Calculated properties

the Lu₂AgZn(331) surface [#225] was studied in DFT (r2SCAN), where its E_surf equals 1.35 J/m2.
the Zr₄MoGe₃(211) surface [#140] was studied in DFT (r2SCAN), where its E_surf equals 1.91 J/m2.
the Li₃GdN₂(110) surface [#206] was studied in DFT (r2SCAN), where its E_surf equals 1.15 J/m2.
Within DFT (r2SCAN), the pyrite-type PdF₂(100) surface is found to have an E_surf of 0.87 J/m2.
Within r2SCAN+rVV10, the InSe₃(010) surface [#1] is found to have an E_surf of 0.16 J/m2.
The (100) surface of PbCdBr4 [P2/c] was studied in r2SCAN+rVV10, where its E_surf equals 0.09 J/m2.
Within DFT (r2SCAN), the Sc₃Ag₂Zn₂(110) surface [#71] is found to have an E_surf of 1.24 J/m2.
Within r2SCAN+rVV10, the AgBiS₂(103) surface [#123] is found to have an E_surf of 0.38 J/m2.
Within DFT (r2SCAN), the MnRhPdIn(100) surface [#11] is found to have an E_surf of 1.42 J/m2.
the YAgTe₂(100) surface [#113] was studied in DFT (r2SCAN), where its E_surf equals 0.45 J/m2.
Within DFT (r2SCAN), the CuReO₄(101̄0) surface [#152] (remark: perhaps lowered by a distortion) is found to have an E_surf of 0.23 J/m2.
Within DFT (r2SCAN), the (310) surface of PdCu3N [Pm-3m] is found to have an E_surf of 1.63 J/m2.
Within DFT (PBEsol), the U₂Co₃Be(202̄1) surface [#194] (treated as non-magnetic) is found to have an E_surf of 2.64 J/m2.
Within r2SCAN+rVV10, the Pb₃Hf₅Si₈O₃₂(100) surface [#115] is found to have an E_surf of 1.21 J/m2.
the Ni₂BeSi(331) surface [#225] (treated as non-magnetic) was studied in DFT (r2SCAN), where its E_surf equals 1.91 J/m2.
Within DFT (r2SCAN), the Sc₂HfN₃(001) surface [#71] is found to have an E_surf of 1.53 J/m2.
Within DFT (r2SCAN), the PbGe₅₁(011̄2) surface [#146] is found to have an E_surf of 1.09 J/m2.
Within DFT (r2SCAN), the Al₃C(101̄4) surface [#166] is found to have an E_surf of 1.13 J/m2.
the GdSiPN₄(213) surface [#82] was studied in DFT (r2SCAN) (remark: may be polar), where its E_surf equals 2.02 J/m2.
the pyrochlore In₂Ge₂O₇(211) surface was studied in r2SCAN+rVV10, where its E_surf equals 1.98 J/m2.
Within r2SCAN+rVV10, the SnS(100) surface [#198] is found to have an E_surf of 0.38 J/m2.
the B2 ScPd(110) surface was studied in DFT (r2SCAN), where its E_surf equals 1.28 J/m2.
Within DFT (r2SCAN), the (010) surface of V48Ga15BC16 [Pmm2] is found to have an E_surf of 2.54 J/m2.
Within DFT (r2SCAN), the (10-12) surface of Ta5CN4 [P-6m2] is found to have an E_surf of 2.98 J/m2.
the Be₂AsBr(112) surface [#122] was studied in r2SCAN+rVV10, where its E_surf equals 0.61 J/m2.
Within r2SCAN+U, the RhVO₄(111) surface [#63] is found to have an E_surf of 1.34 J/m2.
the C15 HfW₂(111) surface [#227] was studied in DFT (PBEsol), where its E_surf equals 3.50 J/m2.
The (10-1) surface of Ca7MgZn8O16 [P1] was studied in DFT (r2SCAN), where its E_surf equals 1.10 J/m2.
Within DFT (r2SCAN), the ScZrCu₂As₃(0001) surface [#160] is found to have an E_surf of 0.64 J/m2.
Within DFT (r2SCAN), the Sc₆C₄O(130) surface [#12] is found to have an E_surf of 1.56 J/m2.
The (110) surface of ZnAl2Te4 [I-4] was studied in r2SCAN+rVV10 (remark: may be polar), where its E_surf equals 0.62 J/m2.
the InGaI₃(301̄) surface [#14] was studied in r2SCAN+rVV10, where its E_surf equals 0.20 J/m2.